monoclinic Ta2YLaO8 in #3, uniaxial strain ε = +1% along [010] | GGA-PBE | orientationally averaged effective hole mass (harmonic average) 2.387 m0
HfZrTaN3 in P3m1 | PBE+D3(BJ)-ATM+SOC | average volume per atom 11.3 Å³ per atom
wurtzite gallium mononitride in #186, (0001) plane strained biaxially by -1% | r²SCAN | orientationally averaged effective hole mass (harmonic average) 0.473 m0 | total energy per atom referenced to zero strain 3.266 meV/atom | average of the two in-plane principal stresses (tension taken as positive) -4.674 GPa; vs expt.: unstrained GaN (P63mc): hole mass 0.6 m_e (300 K)
4H-carborundum, (0001) plane strained biaxially by +1% | LDA | total energy per atom referenced to zero strain 3.830 meV/atom | average of the two in-plane principal stresses (tension taken as positive) 5.950 GPa